With DFT (r2SCAN), we obtain for the (001) surface of Sr3V2H2O5 (Immm) (ending in O over Sr, from the bulk band edges) a conduction band minimum below the vacuum level of 1.23 eV.